Computed values

GeH4 on H-terminated Si(111), all top-layer Si dangling bonds capped by H, coverage 0.87 × 10¹⁴ cm⁻², molecular state
functional: r2SCAN+rVV10
Bader charge on the adsorbate (net, positive for electron loss): 0.00 e
vacuum energy level shift on adsorption: 0.00 eV

Y3Al5O12 garnet, boron on the aluminum site (B_Al), at the 24d position, 4 × O at ⟨d⟩ = 1.77 Å
functional: r²SCAN
remark: the spin is unsure
number of unpaired electrons in the +1 charge state: 1
number of unpaired electrons in the 0 charge state: 0.0

sodium and aluminum co-doped ZnO, rocksalt phase, at 16.7% and 16.7% of the cation sites, respectively, 0 GPa, Zn32Na8Al8O48 quasirandom supercell, single configuration
functional: r2SCAN+rVV10
effective CN of O: 5.3
average bond distance of O to its bonded neighbors: 2.081 Å

bare wurtzite ZnO(10-10), ordered monolayer of the thiol C4H10S (R-SH → RS* + H*, R = butyl, H* on a surface anion), 3.98 molecules per nm², 2 per cell
functional: rev-vdW-DF2
remark: this kind of calculation missed its lab check
ML thickness (top atom of uncoated substrate to top atom of film, leaving out H): 5.7 Å